Relaxed structures from a DFT study of As on N's site next to As on N's site in GaN (P63mc)

They can include metastable forms and reference structures, such as a clean host or a free molecule. Learned potentials proposed many of the starting structures, and made any amorphous part.

A periodic cell (As2Ga78N76, charge +2), relaxed in HSE06:
156
Lattice="11.1438 -2.7574 5.1846 -1.592 -8.2721 10.3692 6.3679 -5.5148 -10.3692" pbc="T T T"
N 7.96 -6.445 -8.421
Ga 6.358 -7.355 -7.793
N 9.56 -7.374 -5.876
N 12.758 -7.362 -5.823
N 6.361 -7.334 -5.849
N 4.737 -4.585 -5.837
Ga 7.971 -6.467 -5.272
Ga 11.141 -6.474 -5.261
Ga 6.392 -9.149 -5.187
Ga 4.782 -6.421 -5.19
N 7.973 -6.476 -3.326
N 11.13 -6.478 -3.318
N 6.333 -3.647 -3.314
N 6.377 -9.186 -3.233
N 9.551 -9.21 -3.239
N 12.733 -9.193 -3.222
N 15.912 -9.191 -3.231
N 4.792 -6.429 -3.229
N 3.181 -3.681 -3.218
Ga 7.976 -4.575 -3.026
Ga 4.785 -10.086 -2.588
Ga 7.959 -10.117 -2.596
Ga 11.145 -10.119 -2.597
Ga 14.328 -10.11 -2.591
Ga 9.549 -7.377 -2.61
Ga 12.71 -7.358 -2.59
Ga 15.894 -7.356 -2.601
Ga 6.387 -7.348 -2.607
Ga 4.794 -4.594 -2.614
As 8.303 -4.653 -0.724
As 10.81 -4.657 -0.717
N 6.343 -12.885 -0.613
N 7.924 -10.169 -0.643
N 4.754 -10.131 -0.639
N 11.167 -10.147 -0.647
N 14.353 -10.11 -0.642
N 9.545 -7.565 -0.642
N 6.357 -7.41 -0.643
N 12.74 -7.411 -0.628
N 3.203 -7.346 -0.633
N 4.826 -4.591 -0.644
N 3.187 -1.849 -0.626
Ga 7.936 -11.981 0.007
Ga 11.138 -11.951 -0.004
Ga 4.775 -11.943 0.049
Ga 14.343 -11.927 -0.003
Ga 9.546 -9.35 -0.002
Ga 3.185 -9.186 0.004
Ga 6.337 -9.246 -0.009
Ga 12.764 -9.25 0.001
Ga 4.8 -6.444 0.013
Ga 14.296 -6.439 0.013
Ga 3.183 -3.688 0.007
Ga 1.582 -0.937 0.007
Ga 7.981 -6.776 0.143
Ga 11.112 -6.782 0.147
Ga 6.214 -3.515 0.11
N 9.565 -14.716 1.943
N 11.149 -11.952 1.947
N 14.338 -11.942 1.95
N 6.354 -9.194 1.938
N 9.558 -9.217 1.946
N 3.197 -3.692 1.945
N 7.955 -11.96 1.959
N 4.764 -11.945 1.983
N 3.171 -9.189 1.958
N 12.749 -9.204 1.954
N 7.966 -6.494 2.044
N 11.139 -6.495 2.047
N 1.595 -6.432 1.96
N 4.784 -6.437 1.962
N 6.363 -3.672 1.998
N 9.552 -3.594 2.212
Ga 6.353 -12.882 2.57
Ga 9.562 -12.875 2.564
Ga 12.746 -12.847 2.585
Ga 4.764 -10.101 2.584
Ga 7.95 -10.102 2.555
Ga 11.154 -10.114 2.585
Ga 14.346 -10.109 2.597
Ga 3.181 -7.352 2.592
Ga 6.342 -7.38 2.638
Ga 12.764 -7.386 2.634
Ga 1.595 -4.593 2.591
Ga 4.763 -4.612 2.622
Ga 7.941 -4.628 2.637
Ga 11.161 -4.629 2.636
Ga 3.188 -1.853 2.556
Ga 6.383 -1.819 2.617
Ga 9.552 -7.413 2.681
N 6.347 -12.869 4.522
N 9.572 -12.875 4.518
N 12.753 -12.868 4.53
N 4.764 -10.087 4.529
N 7.957 -10.055 4.488
N 11.153 -10.09 4.531
N 3.18 -7.347 4.547
N 1.603 -4.569 4.541
N 1.546 -10.095 4.556
N 6.357 -7.355 4.573
N 9.556 -7.364 4.601
N 12.756 -7.365 4.569
N 4.781 -4.6 4.559
N 7.952 -4.613 4.572
N 11.144 -4.616 4.571
N 14.314 -15.598 4.659
Ga 7.96 -11.898 4.998
Ga 4.73 -11.927 5.102
Ga 11.179 -11.924 5.11
Ga 12.71 -14.682 5.232
Ga 3.191 -9.177 5.186
Ga 6.364 -9.189 5.184
Ga 9.556 -9.2 5.195
Ga 12.75 -9.199 5.196
Ga 1.626 -6.382 5.187
Ga 4.773 -6.435 5.198
Ga 7.955 -6.446 5.209
Ga 11.154 -6.449 5.205
Ga 3.195 -3.676 5.182
Ga 6.37 -3.683 5.201
Ga 9.545 -3.688 5.194
N 7.961 -11.856 6.911
N 11.174 -11.918 7.063
N 3.175 -9.191 7.137
N 6.364 -9.185 7.139
N 9.557 -9.186 7.147
N 1.581 -6.441 7.137
N 4.767 -6.44 7.141
N 11.153 -6.436 7.144
N 12.703 -14.692 7.172
N 7.959 -6.434 7.152
Ga 9.535 -12.849 7.351
Ga 7.961 -10.092 7.746
Ga 12.717 -12.854 7.773
Ga 1.61 -10.125 7.802
Ga 4.777 -10.103 7.753
Ga 11.146 -10.101 7.763
Ga -0.005 -7.328 7.822
Ga 3.178 -7.35 7.775
Ga 6.365 -7.341 7.771
Ga 9.558 -7.339 7.773
N 4.766 -10.051 9.721
N 11.16 -10.045 9.731
N 7.968 -9.862 9.715
N 3.171 -7.344 9.728
N 6.365 -7.292 9.722
N 9.583 -7.281 9.724
Ga 3.155 -9.157 10.367
Ga 6.322 -9.074 10.371
Ga 9.611 -9.063 10.38
Ga 11.303 -11.775 10.493
Ga 7.965 -11.339 10.818
N 6.38 -9.185 12.327
N 9.548 -9.183 12.339
N 11.151 -11.941 12.381
Ga 7.96 -9.988 13.141

A periodic cell (As2Ga78N76, charge +1, net moment 1 μB), relaxed in HSE06:
156
Lattice="11.1438 -2.7574 5.1846 -1.592 -8.2721 10.3692 6.3679 -5.5148 -10.3692" pbc="T T T"
N 7.953 -6.441 -8.424
Ga 6.353 -7.355 -7.795
N 9.559 -7.367 -5.876
N 6.36 -7.341 -5.851
N 12.755 -7.356 -5.822
N 4.745 -4.595 -5.843
Ga 7.967 -6.465 -5.269
Ga 11.142 -6.466 -5.257
Ga 6.386 -9.158 -5.186
Ga 9.563 -9.181 -5.181
Ga 4.783 -6.426 -5.19
N 7.97 -6.478 -3.329
N 11.132 -6.478 -3.32
N 6.322 -3.646 -3.325
N 6.375 -9.185 -3.233
N 9.554 -9.202 -3.234
N 12.736 -9.193 -3.225
N 15.91 -9.192 -3.24
N 4.79 -6.428 -3.23
N 3.175 -3.675 -3.224
Ga 7.97 -4.579 -2.99
Ga 4.785 -10.093 -2.59
Ga 7.961 -10.109 -2.594
Ga 11.148 -10.115 -2.596
Ga 14.328 -10.113 -2.593
Ga 9.549 -7.363 -2.606
Ga 12.714 -7.355 -2.59
Ga 15.894 -7.357 -2.605
Ga 6.385 -7.346 -2.602
Ga 4.782 -4.59 -2.609
As 8.059 -4.62 -0.699
As 11.059 -4.621 -0.691
N 6.344 -12.875 -0.612
N 7.928 -10.156 -0.642
N 4.752 -10.132 -0.641
N 11.168 -10.145 -0.645
N 14.356 -10.123 -0.643
N 9.546 -7.54 -0.642
N 6.342 -7.418 -0.641
N 12.754 -7.423 -0.63
N 3.194 -7.349 -0.635
N 4.733 -4.591 -0.645
N 3.178 -1.843 -0.619
Ga 7.935 -11.969 0.008
Ga 11.142 -11.955 -0.004
Ga 4.766 -11.946 0.035
Ga 14.344 -11.943 -0.004
Ga 9.55 -9.33 -0.003
Ga 12.77 -9.25 0
Ga 3.184 -9.186 0
Ga 6.334 -9.243 -0.009
Ga 4.788 -6.436 0.009
Ga 14.308 -6.434 0.006
Ga 3.143 -3.683 0.01
Ga 1.575 -0.929 0
Ga 11.12 -6.751 0.131
Ga 7.974 -6.747 0.13
Ga 6.153 -3.531 0.105
N 9.555 -14.706 1.947
N 11.15 -11.949 1.947
N 14.339 -11.944 1.949
N 6.358 -9.193 1.938
N 9.559 -9.213 1.945
N 7.953 -11.953 1.959
N 4.761 -11.945 1.973
N 3.181 -9.185 1.951
N 12.751 -9.203 1.953
N 7.963 -6.492 2.042
N 11.136 -6.493 2.043
N 1.598 -6.429 1.96
N 4.782 -6.432 1.962
N 3.181 -3.687 1.951
N 6.333 -3.661 2.014
N 9.55 -3.607 2.166
Ga 6.351 -12.878 2.567
Ga 9.559 -12.868 2.566
Ga 12.747 -12.853 2.582
Ga 4.77 -10.101 2.582
Ga 7.953 -10.099 2.56
Ga 11.154 -10.111 2.583
Ga 14.345 -10.11 2.597
Ga 6.342 -7.375 2.635
Ga 12.757 -7.38 2.628
Ga 3.185 -7.35 2.594
Ga 1.588 -4.592 2.595
Ga 4.752 -4.606 2.628
Ga 7.934 -4.616 2.615
Ga 11.166 -4.616 2.614
Ga 3.182 -1.847 2.557
Ga 6.374 -1.817 2.615
Ga 9.55 -7.404 2.675
N 6.35 -12.87 4.517
N 9.573 -12.871 4.517
N 12.754 -12.869 4.525
N 4.796 -10.09 4.524
N 7.967 -10.061 4.493
N 11.152 -10.09 4.527
N 3.194 -7.341 4.549
N 1.607 -4.561 4.545
N 14.312 -15.604 4.627
N 1.642 -10.097 4.553
N 6.359 -7.356 4.574
N 9.546 -7.366 4.6
N 12.725 -7.365 4.566
N 4.777 -4.597 4.567
N 7.948 -4.61 4.562
N 11.139 -4.611 4.56
Ga 7.96 -11.904 5.016
Ga 4.734 -11.929 5.102
Ga 11.181 -11.925 5.111
Ga 12.716 -14.684 5.219
Ga 3.233 -9.175 5.19
Ga 6.379 -9.191 5.19
Ga 9.559 -9.202 5.199
Ga 12.744 -9.197 5.195
Ga 1.636 -6.376 5.19
Ga 4.78 -6.43 5.202
Ga 7.952 -6.441 5.205
Ga 11.138 -6.443 5.2
Ga 6.37 -3.678 5.195
Ga 9.541 -3.685 5.18
N 7.961 -11.87 6.929
N 11.188 -11.917 7.051
N 3.188 -9.185 7.142
N 6.37 -9.192 7.144
N 1.592 -6.43 7.142
N 4.774 -6.438 7.147
N 11.145 -6.436 7.143
N 12.708 -14.691 7.163
N 9.561 -9.194 7.151
N 7.959 -6.438 7.152
Ga 9.542 -12.85 7.388
Ga 12.73 -12.852 7.775
Ga 1.618 -10.12 7.807
Ga 4.779 -10.11 7.767
Ga 7.965 -10.106 7.765
Ga 11.154 -10.109 7.774
Ga 0.003 -7.325 7.819
Ga 3.182 -7.347 7.78
Ga 6.367 -7.35 7.778
Ga 9.556 -7.349 7.778
N 4.739 -10.041 9.729
N 11.192 -10.036 9.737
N 7.969 -9.903 9.727
N 3.167 -7.333 9.732
N 6.365 -7.312 9.728
N 9.582 -7.304 9.728
Ga 3.148 -9.148 10.37
Ga 6.327 -9.11 10.374
Ga 9.609 -9.101 10.382
Ga 11.367 -11.793 10.487
Ga 7.965 -11.497 10.705
N 6.371 -9.184 12.328
N 9.555 -9.182 12.34
N 11.177 -11.928 12.395
Ga 7.96 -10.019 13.088

A periodic cell (As2Ga78N76), relaxed in HSE06:
156
Lattice="11.1438 -2.7574 5.1846 -1.592 -8.2721 10.3692 6.3679 -5.5148 -10.3692" pbc="T T T"
N 7.946 -6.438 -8.428
Ga 6.349 -7.354 -7.798
N 9.559 -7.361 -5.874
N 6.359 -7.346 -5.853
N 12.751 -7.351 -5.822
N 4.752 -4.604 -5.848
Ga 7.964 -6.461 -5.264
Ga 11.141 -6.458 -5.252
Ga 6.381 -9.165 -5.187
Ga 9.562 -9.172 -5.178
Ga 4.782 -6.429 -5.191
N 7.967 -6.478 -3.329
N 11.132 -6.477 -3.319
N 6.312 -3.645 -3.334
N 6.373 -9.185 -3.233
N 9.556 -9.196 -3.231
N 12.737 -9.192 -3.229
N 15.907 -9.193 -3.248
N 4.787 -6.428 -3.232
N 3.169 -3.67 -3.231
Ga 7.964 -4.58 -2.947
Ga 4.783 -10.1 -2.594
Ga 7.962 -10.102 -2.593
Ga 11.149 -10.112 -2.596
Ga 14.328 -10.115 -2.596
Ga 9.549 -7.353 -2.602
Ga 12.715 -7.352 -2.589
Ga 15.893 -7.359 -2.608
Ga 6.382 -7.344 -2.598
Ga 4.771 -4.586 -2.604
As 7.909 -4.594 -0.676
As 11.209 -4.595 -0.668
N 6.344 -12.866 -0.613
N 4.751 -10.134 -0.645
N 7.929 -10.146 -0.642
N 11.167 -10.144 -0.644
N 14.357 -10.134 -0.645
N 9.546 -7.522 -0.644
N 3.185 -7.353 -0.638
N 6.329 -7.424 -0.642
N 12.765 -7.432 -0.633
N 4.644 -4.592 -0.648
N 3.169 -1.837 -0.614
Ga 7.933 -11.959 0.006
Ga 11.145 -11.958 -0.005
Ga 14.344 -11.957 -0.006
Ga 4.758 -11.948 0.023
Ga 9.551 -9.312 -0.005
Ga 3.183 -9.187 -0.004
Ga 6.331 -9.239 -0.01
Ga 12.773 -9.25 -0.002
Ga 4.778 -6.428 0.002
Ga 14.317 -6.427 -0.002
Ga 3.099 -3.678 0.012
Ga 1.567 -0.923 -0.008
Ga 7.968 -6.714 0.113
Ga 11.125 -6.718 0.113
Ga 6.082 -3.545 0.098
N 9.546 -14.698 1.949
N 11.15 -11.948 1.946
N 14.338 -11.947 1.947
N 3.19 -9.182 1.945
N 6.361 -9.192 1.937
N 9.559 -9.21 1.944
N 4.758 -11.945 1.965
N 7.951 -11.949 1.956
N 12.752 -9.203 1.952
N 7.959 -6.491 2.037
N 11.132 -6.491 2.036
N 1.6 -6.427 1.958
N 4.78 -6.427 1.96
N 3.166 -3.681 1.956
N 6.306 -3.652 2.023
N 9.548 -3.621 2.132
Ga 6.35 -12.875 2.564
Ga 9.557 -12.863 2.567
Ga 12.746 -12.86 2.577
Ga 4.775 -10.101 2.579
Ga 7.955 -10.097 2.562
Ga 11.155 -10.109 2.58
Ga 14.344 -10.112 2.595
Ga 6.343 -7.371 2.628
Ga 12.75 -7.374 2.62
Ga 3.187 -7.348 2.593
Ga 1.58 -4.591 2.598
Ga 4.74 -4.601 2.631
Ga 7.928 -4.605 2.591
Ga 11.167 -4.605 2.589
Ga 3.176 -1.842 2.558
Ga 6.366 -1.816 2.612
Ga 9.547 -7.396 2.666
N 6.353 -12.872 4.511
N 9.573 -12.868 4.514
N 12.754 -12.87 4.52
N 1.732 -10.1 4.547
N 4.829 -10.093 4.519
N 7.977 -10.069 4.496
N 11.151 -10.092 4.523
N 3.207 -7.336 4.55
N 1.609 -4.554 4.546
N 11.135 -4.607 4.549
N 14.31 -15.608 4.604
N 6.359 -7.357 4.572
N 9.535 -7.367 4.596
N 12.691 -7.365 4.56
N 4.772 -4.593 4.572
N 7.942 -4.608 4.551
Ga 7.961 -11.911 5.033
Ga 4.738 -11.931 5.103
Ga 11.182 -11.927 5.113
Ga 12.719 -14.686 5.209
Ga 3.277 -9.174 5.192
Ga 6.396 -9.192 5.194
Ga 9.563 -9.203 5.201
Ga 12.739 -9.195 5.192
Ga 1.645 -6.37 5.191
Ga 4.785 -6.426 5.204
Ga 7.948 -6.437 5.199
Ga 11.12 -6.438 5.194
Ga 6.369 -3.674 5.189
Ga 9.536 -3.684 5.165
N 7.961 -11.883 6.943
N 11.2 -11.917 7.042
N 3.199 -9.18 7.145
N 6.375 -9.198 7.147
N 1.599 -6.422 7.143
N 4.779 -6.437 7.15
N 7.958 -6.441 7.149
N 11.136 -6.436 7.141
N 12.712 -14.691 7.155
N 9.564 -9.201 7.152
Ga 9.549 -12.85 7.432
Ga 12.741 -12.85 7.78
Ga 1.624 -10.117 7.81
Ga 4.781 -10.117 7.777
Ga 7.968 -10.119 7.779
Ga 11.16 -10.115 7.781
Ga 6.369 -7.357 7.782
Ga 9.553 -7.357 7.78
Ga 0.008 -7.325 7.813
Ga 3.185 -7.345 7.782
N 4.716 -10.034 9.734
N 11.218 -10.029 9.739
N 7.97 -9.935 9.733
N 3.162 -7.324 9.733
N 6.364 -7.328 9.731
N 9.581 -7.322 9.73
Ga 3.14 -9.14 10.372
Ga 6.332 -9.145 10.372
Ga 9.605 -9.137 10.379
Ga 11.438 -11.808 10.479
Ga 7.965 -11.624 10.614
N 6.365 -9.186 12.326
N 9.559 -9.185 12.337
N 11.199 -11.919 12.403
Ga 7.959 -10.046 13.048
